DFT results

Mn₆Ni₁₆Si₇ G-phase | r2SCAN+DMFT at 600 K with a fixed double counting, paramagnetic, with an assumed rate for phonons | DMFT-calculated specific electrical resistance at 600 K: 139 uOhm cm | paramagnetic DMFT Seebeck coefficient at 600 K: 4 μV K⁻¹
Co7Al3 [C2/m] | r2SCAN+DMFT at 600 K with a fixed double counting, paramagnetic, with an assumed rate for phonons | DMFT-calculated specific electrical resistance at 600 K: 145 uOhm cm
orthorhombic Fe₇Ge₄ [Cmcm] | r2SCAN+DMFT at 600 K with a fixed double counting, paramagnetic, with an assumed rate for phonons | DMFT-calculated specific electrical resistance at 600 K: 153 uOhm cm | paramagnetic DMFT Seebeck coefficient at 600 K: 15 μV K⁻¹
triclinic LiNi₉O₁₀ [P-1] | r2SCAN+DMFT at 600 K, paramagnetic, with an assumed rate for phonons | DMFT-calculated specific electrical resistance at 600 K: 467 uOhm cm | Seebeck coefficient S at T = 600 K from dynamical mean-field theory: 78.4 μV K⁻¹
orthorhombic Fe₃Co₅ [Cmmm] | r2SCAN+DMFT at 600 K with a fixed double counting, paramagnetic, with an assumed rate for phonons | DMFT-calculated specific electrical resistance at 600 K: 69 uOhm cm | Seebeck coefficient S at T = 600 K from dynamical mean-field theory: 0.0 μV K⁻¹
orthorhombic Mn₃Ru [Cmcm] | r2SCAN+DMFT at 600 K with a fixed double counting, paramagnetic, with an assumed rate for phonons | DMFT-calculated specific electrical resistance at 600 K: 102 uOhm cm | Seebeck coefficient S at T = 600 K from dynamical mean-field theory: -1.5 μV K⁻¹
Fe4Pt5 [I4/mmm] | r2SCAN+DMFT at 600 K with a fixed double counting, paramagnetic, with an assumed rate for phonons | DMFT-calculated specific electrical resistance at 600 K: 79 uOhm cm | Seebeck coefficient S at T = 600 K from dynamical mean-field theory: -11.4 μV K⁻¹
CuAu-I-type MnPd, double counting: fixed, bands: r2scan, kelvin: 600 | r2SCAN+DMFT at 600 K with a fixed double counting, paramagnetic, with an assumed rate for phonons | DMFT-calculated specific electrical resistance at 600 K: 115 uOhm cm | Seebeck coefficient S at T = 600 K from dynamical mean-field theory: 23.9 μV K⁻¹
orthorhombic LaCo₂AsN [Cmcm] | r2SCAN+DMFT at 600 K with a fixed double counting, paramagnetic, with an assumed rate for phonons (remark: with mostly assumed scattering) | DMFT-calculated specific electrical resistance at 600 K: 105 uOhm cm
LaCo3Ga2 [P6/mmm] | r2SCAN+DMFT at 600 K with a fixed double counting, paramagnetic, with an assumed rate for phonons (remark: with mostly assumed scattering) | DMFT-calculated specific electrical resistance at 600 K: 61 uOhm cm
cubic MnPt₆Cu [Fm-3m] | r2SCAN+DMFT at 600 K with a fixed double counting, paramagnetic, with an assumed rate for phonons (remark: with mostly assumed scattering) | DMFT-calculated specific electrical resistance at 600 K: 26 uOhm cm | Seebeck coefficient S at T = 600 K from dynamical mean-field theory: 12.9 μV K⁻¹
hexagonal HoMn₆Sn₆ [P6/mmm] | r2SCAN+DMFT at 600 K with a fixed double counting, paramagnetic, with an assumed rate for phonons | DMFT-calculated specific electrical resistance at 600 K: 227 uOhm cm | Seebeck coefficient S at T = 600 K from dynamical mean-field theory: -3.2 μV K⁻¹